W$_{3}$Ta$_{2}$ (Fmmm), uniaxially strained by +2% along [100] / RPBE / DOS within ~0.2 eV of E$_{F}$ 0.584 states/eV per atom
AlCdAuSc (F$\bar{4}$3m) / PBEsol / atomic volume 18.3 A^3/atom